Computed values

## InGaS3 in Cmc21, at 600 K
r²SCAN+rVV10 results
κL: 2.7 W/(m K)
isotopically pure lattice thermal conductivity: 2.7 W/(m K)
κL at 100 nm grain size: 1.7 W/(m K)
thermal diffusivity α (lattice only): 1.5 mm²/s
heat capacity at constant volume (Cv): 1.81 MJ/(m³ K)
anharmonic linewidth/frequency (heat-capacity-weighted, %): 4.5

## BaLaAgTe3 in Cmcm, at 300 K
r²SCAN+rVV10 results
κL: 1.1 W/(m K)
isotopically pure lattice thermal conductivity: 1.1 W/(m K)
κL at 100 nm grain size: 0.89 W/(m K)
thermal diffusivity α (lattice only): 0.96 mm²/s
heat capacity at constant volume (Cv): 1.19 MJ/(m³ K)
anharmonic linewidth/frequency (heat-capacity-weighted, %): 2.5

## fibrous red P, at 300 K
r²SCAN+rVV10 results
κL: 6.4 W/(m K)
isotopically pure lattice thermal conductivity: 6.4 W/(m K)
κL at 100 nm grain size: 4.2 W/(m K)
thermal diffusivity α (lattice only): 4.1 mm²/s
heat capacity at constant volume (Cv): 1.55 MJ/(m³ K)
anharmonic linewidth/frequency (heat-capacity-weighted, %): 0.74
experimental value: P (P4): thermal conductivity = 0.235 W/(m K) (300 K)

## hexagonal AlBa3N3 in #176, at 300 K
r²SCAN results
κL,a: 1.9 W/(m K)
phonon thermal conductivity along b: 1.9 W/(m K)
lattice thermal conductivity κl in the c direction: 3.8 W/(m K)